| Compound | Case | Theory | Remark | Bader effective charge of fluorine in the ground state [e] | Atoms-in-molecules (AIM) charge on F with the core vacancy present and its charge counted [e] | Extra electrons in the adsorbate's Bader volumes with the core hole relative to the ground state (overestimate of charge transfer) | Full span of initial-state F 1s XPS shifts within the set of like atoms (highest − lowest) [eV] |
|---|---|---|---|---|---|---|---|
| bare monoclinic HfO2(001) | F atom (bonded to 2 Hf of the surface; one of 3 alike) of reacted NF3 (split into N (on O) and 3 × F (on Hf)), coverage 0.95 per nm² | r²SCAN on r²SCAN+rVV10 geometries | the surface is metastable, as it has a lower form; other products may be lower | -0.74 | 0.00 | 0.22 | 0.06 |